First-principles data

Formula & Symmetry & Theory & Remark & Total magnetic moment per atom [μB per atom] \\
\hline
vanadium lead oxide VPbO$_{4}$ & Cmmm, No. 65 & DFT-PBEsol & not the ground state & 0.1 \\
intermetallic Co$_{3}$Pd$_{2}$ & C2/m, No. 12 & LDA (VWN) & - & 1.2 \\
iron niobium germanide Fe$_{2}$NbGe$_{2}$ & Pbcm, No. 57 & DFT-PBE & - & 0.6 \\
Mo4FeSe8 & F-43m & DFT-PBEsol & - & 0.3 \\